First-principles data

Li3TlTiS4 (P-43m), Tl on Li's site, in the growth that favours it most; r2SCAN+rVV10 with HSE06 band edges (remark: further charges may be stable); defect formation energy at the valence band maximum (q = 0) 0.31 eV
C6H4CsNO3 (P21/c), cesium-site vacancy, reservoirs: phases into which the host would decompose; r2SCAN+rVV10 with HSE06 band edges (remark: further charges may be stable); defect formation energy at the valence band maximum (q = 0) 2.49 eV; defect formation energy at the valence band maximum (q = -1) 3.85 eV
AgZnGaTe3 (Cm), silver-site vacancy, at the chemical potential limit most favorable to the defect; r2SCAN+rVV10 with HSE06 band edges; defect formation energy at the valence band maximum (q = 0) 0.44 eV; defect formation energy at the valence band maximum (q = -1) 0.47 eV
Ge(TeO3)2 (P21/c), oxygen-site vacancy, Wyckoff 4e, fractional coordinates (0.19, 0.09, 0.24), defect formation energy minimized over allowed chemical potentials; r2SCAN with HSE06 band edges (remark: further charges may be stable); defect formation energy at the valence band maximum (q = +2) -2.81 eV; defect formation energy at the valence band maximum (q = +1) -0.66 eV; defect formation energy at the valence band maximum (q = 0) 1.74 eV
Al4SnO7 (Pmn21), Si on Al's site, site 4b at 0.12 0.17 0, in the growth that favours it most; r2SCAN with HSE06 band edges; defect formation energy at the valence band maximum (q = +1) -1.98 eV; defect formation energy at the valence band maximum (q = 0) 1.87 eV; defect formation energy at the valence band maximum (q = -1) 6.72 eV
AgZn3InS5 (P1), indium-site vacancy, Wyckoff site 1a, (x, y, z) = (0.5, 0.74, 0.2), atomic chemical potentials minimizing the defect formation energy; r2SCAN with HSE06 band edges (remark: further charges may be stable); defect formation energy at the valence band maximum (q = +3) 1.98 eV; defect formation energy at the valence band maximum (q = +2) 1.49 eV; defect formation energy at the valence band maximum (q = +1) 1.63 eV; defect formation energy at the valence band maximum (q = 0) 2.60 eV; defect formation energy at the valence band maximum (q = -1) 3.40 eV; defect formation energy at the valence band maximum (q = -2) 4.87 eV
CuAu-ordered Ga2AsP (P-4m2), C on P's site, in the growth that favours it most; r2SCAN with HSE06 band edges; defect formation energy at the valence band maximum (q = 0) 2.24 eV; defect formation energy at the valence band maximum (q = -1) 2.27 eV
Sr2SmSbO6 (P21/c), samarium-site vacancy, at the chemical potential limit most favorable to the defect; r2SCAN with HSE06 band edges; defect formation energy at the valence band maximum (q = +3) 1.41 eV; defect formation energy at the valence band maximum (q = +2) 2.49 eV; defect formation energy at the valence band maximum (q = +1) 3.57 eV; defect formation energy at the valence band maximum (q = 0) 4.83 eV; defect formation energy at the valence band maximum (q = -2) 7.46 eV; defect formation energy at the valence band maximum (q = -3) 9.25 eV
Y3CuGeS7 (P63), aluminum dopant on a germanium site, at the chemical potential limit most favorable to the defect; r2SCAN with HSE06 band edges (remark: further charges may be stable); defect formation energy at the valence band maximum (q = 0) 0.89 eV; defect formation energy at the valence band maximum (q = -1) 1.25 eV
AgAuCl4 (C2/c), silver-site vacancy, reservoirs: phases into which the host would decompose; r2SCAN+rVV10 with HSE06 band edges (remark: further charges may be stable); defect formation energy at the valence band maximum (q = 0) 0.81 eV; defect formation energy at the valence band maximum (q = -1) 1.67 eV
ZnSnAsP (I212121), aluminum dopant on a zinc site, at the chemical potential limit most favorable to the defect; r2SCAN with HSE06 band edges; defect formation energy at the valence band maximum (q = +1) -0.32 eV; defect formation energy at the valence band maximum (q = 0) 0.81 eV
AgCuCdSiS4 (I-4), magnesium dopant on a copper site, at the chemical potential limit most favorable to the defect; r2SCAN with HSE06 band edges; defect formation energy at the valence band maximum (q = +1) -0.38 eV; defect formation energy at the valence band maximum (q = 0) 1.70 eV
Al2SiTe (I-42d), aluminum-site vacancy, at the chemical potential limit most favorable to the defect; r2SCAN+rVV10 with HSE06 band edges; defect formation energy at the valence band maximum (q = +1) 2.38 eV; defect formation energy at the valence band maximum (q = 0) 3.07 eV; defect formation energy at the valence band maximum (q = -1) 3.26 eV; defect formation energy at the valence band maximum (q = -2) 4.50 eV; defect formation energy at the valence band maximum (q = -3) 6.43 eV
In3AlAs4 (P-43m), O on As's site, in the growth that favours it most; r2SCAN+rVV10 with HSE06 band edges (remark: further charges may be stable); defect formation energy at the valence band maximum (q = +1) 2.71 eV; defect formation energy at the valence band maximum (q = 0) 3.53 eV; defect formation energy at the valence band maximum (q = -1) 4.22 eV; defect formation energy at the valence band maximum (q = -2) 6.16 eV
K2GeF6 (P-3m1), interstitial Ge, in the growth that favours it most; r2SCAN with HSE06 band edges; defect formation energy at the valence band maximum (q = +2) -5.66 eV; defect formation energy at the valence band maximum (q = +1) -0.42 eV; defect formation energy at the valence band maximum (q = 0) 4.31 eV; defect formation energy at the valence band maximum (q = -1) 11.60 eV; defect formation energy at the valence band maximum (q = -2) 19.22 eV
PbFCl-type NdOCl, neodymium interstitial, at the chemical potential limit most favorable to the defect; r2SCAN with HSE06 band edges; defect formation energy at the valence band maximum (q = -3) 23.70 eV
YAG (Y3Al5O12) (Ia-3d), Cl on O's site, in the growth that favours it most; r2SCAN with HSE06 band edges (remark: further charges may be stable); defect formation energy at the valence band maximum (q = +1) -1.75 eV; defect formation energy at the valence band maximum (q = -1) 10.35 eV
PtP2O6 (Pmna), platinum-site vacancy, at the chemical potential limit most favorable to the defect; r2SCAN with HSE06 band edges (remark: further charges may be stable); defect formation energy at the valence band maximum (q = -1) 3.11 eV; defect formation energy at the valence band maximum (q = -2) 5.03 eV
Sb2S3 (C2/m), Sn on Sb's site, site 4i at 0.25 0 0.68, in the growth that favours it most; r2SCAN+rVV10 with HSE06 band edges (remark: further charges may be stable); defect formation energy at the valence band maximum (q = +1) 0.34 eV; defect formation energy at the valence band maximum (q = 0) 0.91 eV; defect formation energy at the valence band maximum (q = -1) 1.36 eV
K3VO3S (P21/m), nitrogen dopant on an oxygen site, Wyckoff 2e, fractional coordinates (0.69, 0.25, 0.52), defect formation energy minimized over allowed chemical potentials; r2SCAN with HSE06 band edges (remark: further charges may be stable); defect formation energy at the valence band maximum (q = 0) 2.53 eV; defect formation energy at the valence band maximum (q = -1) 4.33 eV
CuInZrSe3 (Cmcm), nitrogen dopant on a selenium site, 8f (0, 0.37, 0.05), growth conditions giving the lowest defect formation energy; r2SCAN with HSE06 band edges; defect formation energy at the valence band maximum (q = 0) 1.65 eV; defect formation energy at the valence band maximum (q = -1) 1.65 eV
FeSbS (P21/c), hydrogen at an interstitial site, at the chemical potential limit most favorable to the defect; r2SCAN with HSE06 band edges; defect formation energy at the valence band maximum (q = +1) 0.82 eV; defect formation energy at the valence band maximum (q = 0) 2.09 eV; defect formation energy at the valence band maximum (q = -1) 3.59 eV
CuAl3P2Se2 (P-4m2), selenium-on-phosphorus antisite, at the chemical potential limit most favorable to the defect; r2SCAN with HSE06 band edges; defect formation energy at the valence band maximum (q = +1) -0.30 eV; defect formation energy at the valence band maximum (q = 0) 1.53 eV; defect formation energy at the valence band maximum (q = -1) 3.48 eV
Cu2HgSiTe3Se (Cm), silicon-site vacancy, at the chemical potential limit most favorable to the defect; r2SCAN+rVV10 with HSE06 band edges (remark: further charges may be stable); defect formation energy at the valence band maximum (q = +2) 1.74 eV; defect formation energy at the valence band maximum (q = +1) 2.29 eV; defect formation energy at the valence band maximum (q = 0) 1.85 eV; defect formation energy at the valence band maximum (q = -1) 2.65 eV; defect formation energy at the valence band maximum (q = -3) 3.81 eV